TASK on r2SCAN geometries run on sulfur-doped c-BN (F-43m) (S on 3.12% of N sites, 2.7×10²¹ S atoms per cm³), periodic charge-neutral doping, pristine r2SCAN lattice constants, SOC not included (remark: not checked against measurements) finished: mean energy of the S d level in the conduction band (above the valence band edge) = 7.56 eV, bottom of the S d level in the conduction band (above the valence band edge) = 7.33 eV, top of the S d level in the conduction band (above the valence band edge) = 7.75 eV, filling of the S d level in the conduction band = 0.0 %, share on S of the S d level in the conduction band = 29 %